With r²SCAN, we obtain for an O atom (bonded to 1 Ga and 2 Zn; 3.49 Å from the defect) at interstitial H (charge -1; as H on metal; nearest metals Ga at 1.7 Å, In at 1.9 Å, In at 2.3 Å, Zn at 3.2 Å and Ga at 3.5 Å) in amorphous In-Ga-Zn oxide (In:Ga:Zn = 3:1:2) (remark: not checked against measurements; a learned potential made the glass; usually not the lowest form at this charge; without the cell's charged background, about 0.2 eV higher per unit of positive charge; with the core hole its sign may differ) an O 1s XPS binding energy shift (initial-state approximation) referenced to the mean of all O sites in the defect-free film of -0.16 eV and a change in the atom's initial-state O 1s binding energy on introducing the defect of 0.10 eV. Calculations on an O atom (bonded to 4 In; 3.35 Å from the defect) at an O vacancy (charge 0; the missing O was bonded to 3 In; nearest metals In at 1.8 Å, In at 1.9 Å, In at 2.4 Å, Zn at 3.0 Å and In at 3.8 Å) in amorphous indium zinc oxide with an atomic In:Zn ratio of 5:1 with r²SCAN (remark: not checked against measurements; a learned potential made the glass; with the core hole its sign may differ) yield an O 1s XPS binding energy shift (initial-state approximation) referenced to the mean of all O sites in the defect-free film of 0.23 eV and a change in the atom's initial-state O 1s binding energy on introducing the defect of -0.13 eV. Calculations on an O atom (bonded to 1 In and 3 Zn; 2.92 Å from the defect) at two interstitial H from a split H2 (charge 0; as one H on metal and a hydroxyl; the metals nearest to either H are Zn at 1.6 Å, Zn at 2.3 Å, Zn at 2.4 Å, Zn at 2.4 Å and Zn at 2.6 Å) in amorphous indium zinc oxide with an atomic In:Zn ratio of 1:3 with r²SCAN (remark: not checked against measurements; a learned potential made the glass; with the core hole its sign may differ) yield an O 1s XPS binding energy shift (initial-state approximation) referenced to the mean of all O sites in the defect-free film of 0.84 eV and a change in the atom's initial-state O 1s binding energy on introducing the defect of -0.08 eV. Calculations on an O atom (bonded to 2 Ga and 1 Zn; 3.57 Å from the defect) at interstitial H (charge -1; as a hydroxyl; nearest metals Zn at 2.4 Å, Ga at 2.5 Å, Ga at 2.5 Å, Ga at 2.6 Å and Zn at 3.3 Å) in amorphous In-Ga-Zn-O (In:Ga:Zn = 2:1:3) with r²SCAN (remark: not checked against measurements; a learned potential made the glass; metals trap two of the electrons, and in HSE06 such forms are almost never as stable as charge +1; includes a lasting rearrangement of the glass; without the cell's charged background, about 0.2 eV higher per unit of positive charge; with the core hole its sign may differ) yield an O 1s XPS binding energy shift (initial-state approximation) referenced to the mean of all O sites in the defect-free film of -0.45 eV and a change in the atom's initial-state O 1s binding energy on introducing the defect of -0.37 eV. With r²SCAN, we obtain for an O atom (bonded to 4 In; 3.15 Å from the defect) at interstitial H (charge +1; as a hydroxyl; nearest metals Ga at 2.6 Å, In at 2.7 Å, In at 2.8 Å, In at 2.8 Å and Ga at 3.1 Å) in amorphous indium gallium oxide with an atomic In:Ga ratio of 2:1 (remark: not checked against measurements; a learned potential made the glass; without the cell's charged background, about 0.2 eV higher per unit of positive charge; with the core hole its sign may differ) an O 1s XPS binding energy shift (initial-state approximation) referenced to the mean of all O sites in the defect-free film of 0.38 eV and a change in the atom's initial-state O 1s binding energy on introducing the defect of 0.05 eV. With r²SCAN, we obtain for an O atom (bonded to 3 Ga; 3.64 Å from the defect) at an O vacancy with one H 3.9 Å away (charge -1; as H on metal; the missing O was bonded to 1 In, 2 Ga and 1 Zn; the metals nearest to the vacant site are Zn at 1.5 Å, Ga at 1.8 Å, Ga at 2.1 Å, Zn at 2.6 Å and In at 3.6 Å) in amorphous In-Ga-Zn-O (In:Ga:Zn = 2:3:1) (remark: not checked against measurements; a learned potential made the glass; metals trap two of the electrons, and in HSE06 such forms are almost never as stable as charge +1; without the cell's charged background, about 0.2 eV higher per unit of positive charge; with the core hole its sign may differ) an O 1s XPS binding energy shift (initial-state approximation) referenced to the mean of all O sites in the defect-free film of 0.05 eV and a change in the atom's initial-state O 1s binding energy on introducing the defect of -0.44 eV. With r²SCAN, we obtain for an O atom (bonded to 4 In; 2.75 Å from the defect) at an O vacancy holding two H (charge +2; as one H on metal and a hydroxyl; the missing O was bonded to 3 In and 1 Zn; nearest metals In at 2.1 Å, In at 2.3 Å, Zn at 2.3 Å, In at 2.6 Å and Ga at 3.3 Å) in amorphous In-Ga-Zn-O (In:Ga:Zn = 4:1:1) (remark: not checked against measurements; a learned potential made the glass; without the cell's charged background, about 0.2 eV higher per unit of positive charge; with the core hole its sign may differ) an O 1s XPS binding energy shift (initial-state approximation) referenced to the mean of all O sites in the defect-free film of 0.14 eV and a change in the atom's initial-state O 1s binding energy on introducing the defect of 0.31 eV. Calculations on an O atom (bonded to 2 In and 1 Zn; 3.71 Å from the defect) at an O vacancy holding one H (charge -1; as H on metal; the missing O was bonded to 1 In and 3 Zn; nearest metals Zn at 1.9 Å, Zn at 2.1 Å, In at 2.3 Å, Zn at 2.4 Å and Zn at 2.8 Å) in amorphous indium zinc oxide with an atomic In:Zn ratio of 1:2 with r²SCAN (remark: not checked against measurements; a learned potential made the glass; it may ionize in a larger cell; metals trap two of the electrons, and in HSE06 such forms are almost never as stable as charge +1; without the cell's charged background, about 0.2 eV higher per unit of positive charge; with the core hole its sign may differ) yield an O 1s XPS binding energy shift (initial-state approximation) referenced to the mean of all O sites in the defect-free film of -0.90 eV and a change in the atom's initial-state O 1s binding energy on introducing the defect of -0.27 eV. With r²SCAN, we obtain for an O atom (bonded to 1 In and 2 Ga; 3.65 Å from the defect) at an O vacancy (charge +2; the missing O was bonded to 3 Ga; nearest metals Ga at 1.9 Å, Ga at 2.2 Å, Ga at 2.8 Å, Ga at 3.0 Å and Ga at 3.3 Å) in amorphous indium gallium oxide with an atomic In:Ga ratio of 1:5 (remark: not checked against measurements; a learned potential made the glass; includes a lasting rearrangement of the glass; without the cell's charged background, about 0.2 eV higher per unit of positive charge; with the core hole its sign may differ) an O 1s XPS binding energy shift (initial-state approximation) referenced to the mean of all O sites in the defect-free film of -0.72 eV and a change in the atom's initial-state O 1s binding energy on introducing the defect of -0.16 eV. Calculations on an O atom (bonded to 2 Ga and 1 Zn; 3.63 Å from the defect) at interstitial H (charge -1; as a hydroxyl; nearest metals Zn at 2.4 Å, Ga at 2.4 Å, Ga at 2.5 Å, Ga at 2.7 Å and In at 2.9 Å) in amorphous In-Ga-Zn oxide (In:Ga:Zn = 3:2:1) with r²SCAN (remark: not checked against measurements; a learned potential made the glass; metals trap two of the electrons, and in HSE06 such forms are almost never as stable as charge +1; includes a lasting rearrangement of the glass; without the cell's charged background, about 0.2 eV higher per unit of positive charge; with the core hole its sign may differ) yield an O 1s XPS binding energy shift (initial-state approximation) referenced to the mean of all O sites in the defect-free film of -0.03 eV and a change in the atom's initial-state O 1s binding energy on introducing the defect of -0.33 eV. Calculations on an O atom (bonded to 1 In and 2 Ga; 3.24 Å from the defect) at an O vacancy (charge +2; the missing O was bonded to 2 In, 1 Ga and 1 Zn; nearest metals Ga at 1.6 Å, Zn at 1.9 Å, In at 2.5 Å, In at 2.7 Å and In at 3.3 Å) in amorphous In-Ga-Zn-O (In:Ga:Zn = 2:1:2) with r²SCAN (remark: not checked against measurements; a learned potential made the glass; includes a lasting rearrangement of the glass; without the cell's charged background, about 0.2 eV higher per unit of positive charge; with the core hole its sign may differ) yield an O 1s XPS binding energy shift (initial-state approximation) referenced to the mean of all O sites in the defect-free film of 0.31 eV and a change in the atom's initial-state O 1s binding energy on introducing the defect of 0.07 eV. Calculations on an O atom (bonded to 1 Ga and 2 Zn; 2.19 Å from the defect) at interstitial H (charge -1; as a hydroxyl; nearest metals Zn at 2.4 Å, Zn at 2.4 Å, Zn at 2.6 Å, Zn at 2.7 Å and Zn at 3.2 Å) in amorphous gallium zinc oxide with an atomic Ga:Zn ratio of 1:1 with r²SCAN (remark: not checked against measurements; a learned potential made the glass; metals trap two of the electrons; includes a lasting rearrangement of the glass; without the cell's charged background, about 0.2 eV higher per unit of positive charge; with the core hole its sign may differ) yield an O 1s XPS binding energy shift (initial-state approximation) referenced to the mean of all O sites in the defect-free film of -0.25 eV and a change in the atom's initial-state O 1s binding energy on introducing the defect of 0.31 eV. With r²SCAN, we obtain for an O atom (bonded to 1 In, 1 Ga and 1 Zn; 3.98 Å from the defect) at an O vacancy with one H 2.3 Å away (charge -1; as H on metal; the missing O was bonded to 1 Ga and 3 Zn; the metals nearest to the vacant site are Ga at 1.5 Å, Zn at 1.7 Å, Zn at 1.7 Å, Zn at 2.6 Å and In at 3.4 Å) in amorphous In-Ga-Zn-O (In:Ga:Zn = 1:3:6) (remark: not checked against measurements; a learned potential made the glass; metals trap two of the electrons, and in HSE06 such forms are almost never as stable as charge +1; without the cell's charged background, about 0.2 eV higher per unit of positive charge; with the core hole its sign may differ) an O 1s XPS binding energy shift (initial-state approximation) referenced to the mean of all O sites in the defect-free film of -0.26 eV and a change in the atom's initial-state O 1s binding energy on introducing the defect of -0.11 eV. Calculations on an O atom (bonded to 3 Ga; 2.93 Å from the defect) at an O vacancy holding one H (charge +1; as H on metal; the missing O was bonded to 3 Ga; nearest metals Ga at 1.7 Å, Ga at 2.3 Å, Ga at 2.5 Å, Ga at 2.9 Å and Ga at 3.3 Å) in amorphous gallium zinc oxide with an atomic Ga:Zn ratio of 5:1 with r²SCAN (remark: not checked against measurements; a learned potential made the glass; without the cell's charged background, about 0.2 eV higher per unit of positive charge; with the core hole its sign may differ) yield an O 1s XPS binding energy shift (initial-state approximation) referenced to the mean of all O sites in the defect-free film of -0.75 eV and a change in the atom's initial-state O 1s binding energy on introducing the defect of -0.04 eV. With r²SCAN, we obtain for an O atom (bonded to 4 In; 3.10 Å from the defect) at interstitial H (charge -1; as a hydroxyl; nearest metals In at 2.5 Å, In at 2.7 Å, In at 2.9 Å, In at 2.9 Å and In at 3.1 Å) in amorphous In2O3 (remark: not checked against measurements; a learned potential made the glass; the structure isn't a minimum in HSE06; it may ionize in a larger cell; metals trap two of the electrons, and in HSE06 such forms are almost never as stable as charge +1; without the cell's charged background, about 0.2 eV higher per unit of positive charge; with the core hole its sign may differ) an O 1s XPS binding energy shift (initial-state approximation) referenced to the mean of all O sites in the defect-free film of -0.16 eV and a change in the atom's initial-state O 1s binding energy on introducing the defect of -0.43 eV. Calculations on an O atom (of a hydroxyl; neighbours Ga at 1.84 Å (which has 4 O), Ga at 1.88 Å (4 O); H at 0.996 Å; 1.0 Å from the defect) at interstitial H (charge -1; as a hydroxyl; nearest metals Ga at 2.4 Å, Ga at 2.5 Å, Zn at 2.8 Å, Ga at 2.8 Å and Zn at 3.3 Å) in amorphous Ga-Zn oxide (Ga:Zn = 1:2) with r²SCAN (remark: not checked against measurements; a learned potential made the glass; it may ionize in a larger cell; metals trap two of the electrons, and in HSE06 such forms are almost never as stable as charge +1; includes a lasting rearrangement of the glass; without the cell's charged background, about 0.2 eV higher per unit of positive charge; with the core hole its sign may differ) yield an O 1s XPS binding energy shift (initial-state approximation) referenced to the mean of all O sites in the defect-free film of 0.95 eV and a change in the atom's initial-state O 1s binding energy on introducing the defect of 0.81 eV.